Simulation summary

rutile GeO2 (P42/mnm) / PBEsol on HSE06 bands+SOC / orientation-averaged electron mobility at 300 K: 397.7 cm2/V·s / basal-plane component of the electron mobility tensor at 300 K: 350.1 cm2/V·s / μ<sub>e</sub> along c at 300 K: 493.0 cm2/V·s